Calculated properties

Rb₂KIrCl₆ (rubidium potassium iridium chloride) (space group I4/m, #87) was studied in PBEsol, where its atomic volume equals 28.3 A^3/atom. Within LDA, MgBiSbF₈ (space group Cm, #8) is found to have an atomic volume of 13.6 A^3/atom. Within r²SCAN, VMoSi₄ (vanadium molybdenum silicide) (space group C2/m, #12) is found to have an atomic volume of 13.0 A^3/atom. Within LDA, Co2Sn2Si (space group P-3m1) is found to have an atomic volume of 16.6 A^3/atom. intermetallic Zr₂InMg (space group P4/mmm, #123) was studied in BLYP, where its atomic volume equals 23.1 A^3/atom. Within r²SCAN+SOC, Mg₂Os₂P (magnesium osmium phosphide) (space group P4/mbm, #127) is found to have an atomic volume of 16.1 A^3/atom. Li₂BaCaSb₂ (lithium barium calcium antimonide) (space group P3̄m1, #164) was studied in PET-OMAD-S+D3(BJ) (machine-learned potential), where its atomic volume equals 25.3 A^3/atom. intermetallic Ti₂Rh (space group Fd3̄m, #227) was studied in LDA, where its atomic volume equals 14.3 A^3/atom. Within optB86b-vdW, RuGa2Al6 (space group P-62m) is found to have an atomic volume of 16.1 A^3/atom. Within r²SCAN, Fr2Tl2I3Br (space group Pm) (-2% uniaxial strain along [001]) is found to have an atomic volume of 50.1 A^3/atom. Within SCAN, CsMgP (cesium magnesium phosphide) (space group P4/nmm, #129) is found to have an atomic volume of 29.0 A^3/atom. InAl₄As₄P (space group R3m, #160) was studied in GFN1-xTB (tight binding), where its atomic volume equals 22.5 A^3/atom. Within PBEsol, SnGeSi4 (space group P3m1) (+1.6% uniaxial strain along [0001]) is found to have an atomic volume of 22.8 A^3/atom. Zn₈S₆SeTe (space group R3m, #160) was studied in PET-OMat-S (machine-learned potential), where its atomic volume equals 21.7 A^3/atom. Ca₃CdO₄ (calcium cadmium oxide) (space group Cmmm, #65) was studied in PBEsol, where its atomic volume equals 13.3 A^3/atom. Ge3SiO8 (space group Cmmm) was studied in r²SCAN-L, where its atomic volume equals 9.0 A^3/atom.